First-principles data

Compound	Symmetry	System	Method	Result
orthorhombic MgZn3O4	Pmmm, no. 47	constrained to the MgCd3O4 lattice	r²SCAN	nearest-neighbor distance averaged over all atoms 2.304 Å; ⟨d_NN⟩ (Zn site, 6-fold coordination) 2.314 Å
Cu2CdPbS4	I-42m	on the lattice of Cu2CdGeS4	r²SCAN	nearest-neighbor distance averaged over all atoms 2.287 Å; ⟨d_NN⟩ (Pb site, 4-fold coordination) 2.499 Å
trigonal BaIrSiO6	P312, no. 149	+2% uniaxial deformation along [11-20], cell otherwise fixed	r²SCAN	nearest-neighbor distance averaged over all atoms 1.914 Å; shortest O–X distance (X in the first shell) 1.797 Å; maximum distance from O to its first-shell neighbors 1.945 Å
NaSbF6	R-3	on the lattice of NaBiF6	r²SCAN	nearest-neighbor distance averaged over all atoms 1.946 Å; ⟨d_NN⟩ (Sb site, 6-fold coordination) 1.897 Å
AlSb	F-43m	-3.6% biaxial strain in the (001) plane, other dimensions held	r²SCAN	nearest-neighbor distance averaged over all atoms 2.614 Å; shortest Sb–X distance (X in the first shell) 2.614 Å; maximum distance from Sb to its first-shell neighbors 2.614 Å
ZnO	-	under +4.5% shear between [0001] and [1-100]	r²SCAN	nearest-neighbor distance averaged over all atoms 1.975 Å; shortest Zn–X distance (X in the first shell) 1.974 Å; maximum distance from Zn to its first-shell neighbors 1.982 Å
ScMoV4	F-43m	on the lattice of ScMoCr4	r²SCAN	nearest-neighbor distance averaged over all atoms 2.571 Å; ⟨d_NN⟩ (V site, 6-fold coordination) 2.436 Å
tetragonal MnCo2AuN	P4/mmm, no. 123	constrained to the MnCo2CuN lattice	r²SCAN	nearest-neighbor distance averaged over all atoms 2.034 Å; ⟨d_NN⟩ (Au site, 12-fold coordination) 2.674 Å
orthorhombic Ba2Zn2Al	Immm, no. 71	constrained to the Sr2Zn2Al lattice	r²SCAN	nearest-neighbor distance averaged over all atoms 2.908 Å; ⟨d_NN⟩ (Ba site, 15-fold coordination) 3.615 Å
MgBeGe2P4	I-4	-3.6% biaxial strain in the (001) plane, other dimensions held	r²SCAN	nearest-neighbor distance averaged over all atoms 2.216 Å; shortest Ge–X distance (X in the first shell) 2.288 Å; maximum distance from Ge to its first-shell neighbors 2.306 Å
Pb3Ge2Se2Te3	Imm2	on the lattice of Pb3Sn2Se2Te3	r²SCAN	nearest-neighbor distance averaged over all atoms 2.935 Å; ⟨d_NN⟩ (Ge site, 6-fold coordination) 3.143 Å
tetragonal GaPO4	I-4, no. 82	+1.5% uniaxial deformation along [110], cell otherwise fixed	HSE	nearest-neighbor distance averaged over all atoms 1.575 Å; shortest Ga–X distance (X in the first shell) 1.819 Å; maximum distance from Ga to its first-shell neighbors 1.819 Å
BaSrMg4Ag6	P6/mmm	+4.5% biaxial strain in the (10-10) plane, other dimensions held	r²SCAN	nearest-neighbor distance averaged over all atoms 3.002 Å; shortest Mg–X distance (X in the first shell) 2.871 Å; maximum distance from Mg to its first-shell neighbors 2.966 Å
TiPtS3Se	P3m1	+1.6% biaxial strain in the (0001) plane, other dimensions held	r2SCAN+D3(BJ)	nearest-neighbor distance averaged over all atoms 2.444 Å; shortest Pt–X distance (X in the first shell) 2.405 Å; maximum distance from Pt to its first-shell neighbors 2.476 Å
tetragonal BaScSiF	P4/nmm, no. 129	+1.5% (100) biaxial strain, out-of-plane dimension fixed	HSE	nearest-neighbor distance averaged over all atoms 2.704 Å; shortest Ba–X distance (X in the first shell) 2.700 Å; maximum distance from Ba to its first-shell neighbors 2.728 Å
monoclinic Sc4PAsBi2	P2/m, no. 10	under +1.8% shear between [010] and [001]	r²SCAN	nearest-neighbor distance averaged over all atoms 2.770 Å; shortest P–X distance (X in the first shell) 2.699 Å; maximum distance from P to its first-shell neighbors 2.717 Å
tetragonal Cr3WSb8	P422, no. 89	-3.6% (110) biaxial strain, out-of-plane dimension fixed	r²SCAN	nearest-neighbor distance averaged over all atoms 2.811 Å; shortest Cr–X distance (X in the first shell) 2.777 Å; maximum distance from Cr to its first-shell neighbors 2.909 Å
orthorhombic Ti4Pt4Sn3Si	Pmm2, no. 25	constrained to the Ti4Pt4Ge3Si lattice	r²SCAN	nearest-neighbor distance averaged over all atoms 2.512 Å; ⟨d_NN⟩ (Sn site, 4-fold coordination) 2.602 Å
trigonal Cd2Mn2SeTe3	P3m1, no. 156	constrained to the Cd2Zn2SeTe3 lattice	r²SCAN	nearest-neighbor distance averaged over all atoms 2.673 Å; ⟨d_NN⟩ (Mn site, 4-fold coordination) 2.662 Å
tetragonal Ti2Sn	I4/mmm, no. 139	under +3.6% shear between [001] and [100]	r²SCAN	nearest-neighbor distance averaged over all atoms 2.833 Å; shortest Sn–X distance (X in the first shell) 2.869 Å; maximum distance from Sn to its first-shell neighbors 2.995 Å
RuPt	P4/mmm	+1.8% shear strain between [100] and [001]	r²SCAN	nearest-neighbor distance averaged over all atoms 2.712 Å; shortest Pt–X distance (X in the first shell) 2.712 Å; maximum distance from Pt to its first-shell neighbors 2.753 Å
rhombohedral LuRhH6	R-3m, no. 166	constrained to the LaRhH6 lattice	GGA-PBEsol	nearest-neighbor distance averaged over all atoms 1.758 Å; ⟨d_NN⟩ (Lu site, 12-fold coordination) 2.510 Å
In2Al3N5	R-3m	+2% uniaxial strain along [11-20], other dimensions held	r²SCAN	nearest-neighbor distance averaged over all atoms 2.110 Å; shortest In–X distance (X in the first shell) 2.287 Å; maximum distance from In to its first-shell neighbors 2.289 Å
tetragonal AlBAs2	P-4m2, no. 115	+1.5% (001) biaxial strain, out-of-plane dimension fixed	HSE	nearest-neighbor distance averaged over all atoms 2.264 Å; shortest B–X distance (X in the first shell) 2.179 Å; maximum distance from B to its first-shell neighbors 2.180 Å
rhombohedral Sn3Si7	R3m, no. 160	constrained to the Ge3Si7 lattice	GGA-PBEsol	nearest-neighbor distance averaged over all atoms 2.310 Å; ⟨d_NN⟩ (Sn site, 4-fold coordination) 2.475 Å
Nb3Cu2	I4/mmm	on the lattice of V3Cu2	r²SCAN	nearest-neighbor distance averaged over all atoms 2.487 Å; ⟨d_NN⟩ (Nb site, 14-fold coordination) 2.739 Å
orthorhombic Sc2GaN3	Pmmn, no. 59	constrained to the Sc2AlN3 lattice	GGA-PBEsol	nearest-neighbor distance averaged over all atoms 2.138 Å; ⟨d_NN⟩ (Ga site, 6-fold coordination) 2.135 Å
LiNbSeO6	R3	on the lattice of LiNbTeO6	r²SCAN	nearest-neighbor distance averaged over all atoms 1.856 Å; ⟨d_NN⟩ (Se site, 6-fold coordination) 1.826 Å
orthorhombic In6PSb5	C222, no. 21	under +4.5% shear between [100] and [010]	r²SCAN	nearest-neighbor distance averaged over all atoms 2.728 Å; shortest P–X distance (X in the first shell) 2.601 Å; maximum distance from P to its first-shell neighbors 2.626 Å
tetragonal TaPt8	I4/mmm, no. 139	+1.6% uniaxial deformation along [100], cell otherwise fixed	r²SCAN	nearest-neighbor distance averaged over all atoms 2.754 Å; shortest Pt–X distance (X in the first shell) 2.727 Å; maximum distance from Pt to its first-shell neighbors 2.921 Å
trigonal CdPbSSe	P3m1, no. 156	constrained to the CdHgSSe lattice	r²SCAN	nearest-neighbor distance averaged over all atoms 2.602 Å; ⟨d_NN⟩ (Pb site, 4-fold coordination) 2.767 Å
In2Ga2AsSb3	Pmm2	+2% biaxial strain in the (100) plane, other dimensions held	r²SCAN	nearest-neighbor distance averaged over all atoms 2.690 Å; shortest Ga–X distance (X in the first shell) 2.582 Å; maximum distance from Ga to its first-shell neighbors 2.711 Å